Compound; Space group; Method; Result
Sc4PdSnO; Cmcm; r²SCAN; "mean Sc Bader volume 12.1 Å^3; mean Pd Bader volume 35.0 Å^3; mean Sn Bader volume 38.3 Å^3; mean O Bader volume 12.2 Å^3"
CuFe₂Y₅; I4/mcm, no. 140; r²SCAN; "mean Y Bader volume 20.3 Å^3; mean Fe Bader volume 28.8 Å^3; mean Cu Bader volume 36.7 Å^3"
C₂₂H₂₄CuN₄O₄; P-1, no. 2; r²SCAN+rVV10; "mean N Bader volume 13.3 Å^3; mean H Bader volume 6.4 Å^3; mean Cu Bader volume 12.0 Å^3; mean C Bader volume 9.0 Å^3; mean O Bader volume 16.7 Å^3"
Ag₅La₂Y; I4/mmm, no. 139; r²SCAN; "mean La Bader volume 24.5 Å^3; mean Y Bader volume 16.4 Å^3; mean Ag Bader volume 25.6 Å^3"
O₁₄P₄Rh₂Sr; P-1, no. 2; r²SCAN; "mean Sr Bader volume 17.9 Å^3; mean Rh Bader volume 11.6 Å^3; mean P Bader volume 2.8 Å^3; mean O Bader volume 14.3 Å^3"
I₆NaRb₂U; P2₁/c, no. 14; r²SCAN+U; "mean Rb Bader volume 31.3 Å^3; mean Na Bader volume 10.5 Å^3; mean U Bader volume 24.3 Å^3; mean I Bader volume 57.8 Å^3"
MgRhSr₄; C2/c, no. 15; r²SCAN; "mean Sr Bader volume 28.8 Å^3; mean Mg Bader volume 71.5 Å^3; mean Rh Bader volume 40.7 Å^3"
CoCsHfS₃; P2₁/m, no. 11; r²SCAN; "mean Cs Bader volume 35.5 Å^3; mean Co Bader volume 12.6 Å^3; mean Hf Bader volume 12.3 Å^3; mean S Bader volume 28.0 Å^3"
Cu₄In₂Ti₃; P-3m1, no. 164; r²SCAN; "mean Ti Bader volume 11.8 Å^3; mean Cu Bader volume 15.8 Å^3; mean In Bader volume 19.4 Å^3"
Cr₃Ge₂Hf; P6₃/mmc, no. 194; r²SCAN; "mean Hf Bader volume 15.3 Å^3; mean Cr Bader volume 12.3 Å^3; mean Ge Bader volume 20.1 Å^3"
AcCoO₆Tc; P312, no. 149; r²SCAN+U; "mean Co Bader volume 7.1 Å^3; mean Ac Bader volume 22.3 Å^3; mean Tc Bader volume 9.1 Å^3; mean O Bader volume 13.3 Å^3"
Au₂Mg₇Sn; I4/mmm, no. 139; r²SCAN; "mean Mg Bader volume 7.9 Å^3; mean Au Bader volume 53.5 Å^3; mean Sn Bader volume 54.7 Å^3"
AsMgMnO₆; P-31c, no. 163; r²SCAN+U; "mean Mg Bader volume 4.8 Å^3; mean Mn Bader volume 6.5 Å^3; mean As Bader volume 5.7 Å^3; mean O Bader volume 12.0 Å^3"
AgO₄STl; P6₃, no. 173; r²SCAN; "mean Tl Bader volume 30.2 Å^3; mean Ag Bader volume 22.0 Å^3; mean S Bader volume 3.6 Å^3; mean O Bader volume 15.5 Å^3"
AlHf₂Mn₈Nb; P3m1, no. 156; r²SCAN; "mean Hf Bader volume 14.9 Å^3; mean Nb Bader volume 17.0 Å^3; mean Mn Bader volume 14.8 Å^3; mean Al Bader volume 14.2 Å^3"
ErZn2; Imma; r²SCAN; "mean Er Bader volume 17.0 Å^3; mean Zn Bader volume 20.1 Å^3"
BiO₆TeTi; P-31c, no. 163; r²SCAN; "mean Bi Bader volume 18.1 Å^3; mean Ti Bader volume 7.1 Å^3; mean Te Bader volume 10.6 Å^3; mean O Bader volume 14.1 Å^3"
α-Br₂Sr; -; r²SCAN+rVV10; "mean Sr Bader volume 19.3 Å^3; mean Br Bader volume 37.4 Å^3"
BaO₆SrWY; P-1, no. 2; r²SCAN+U; "mean Ba Bader volume 22.1 Å^3; mean Sr Bader volume 17.2 Å^3; mean Y Bader volume 11.9 Å^3; mean W Bader volume 9.5 Å^3; mean O Bader volume 14.0 Å^3"
La₂SnTe₅; Pbam, no. 55; r²SCAN+rVV10; "mean La Bader volume 22.9 Å^3; mean Sn Bader volume 21.7 Å^3; mean Te Bader volume 36.9 Å^3"
CrH₂; I4/mmm, no. 139; r²SCAN; "mean Cr Bader volume 10.0 Å^3; mean H Bader volume 5.1 Å^3"
Fr6Br3Cl2; C2/m; r²SCAN+rVV10; "mean Fr Bader volume 51.6 Å^3; mean Br Bader volume 49.0 Å^3; mean Cl Bader volume 40.9 Å^3"
Ca2HfNbN4; P2/m; r²SCAN; "mean Ca Bader volume 11.3 Å^3; mean Hf Bader volume 10.7 Å^3; mean Nb Bader volume 10.9 Å^3; mean N Bader volume 13.9 Å^3"
CoGaTa; P-62m, no. 189; r²SCAN; "mean Ta Bader volume 14.4 Å^3; mean Co Bader volume 13.8 Å^3; mean Ga Bader volume 13.8 Å^3"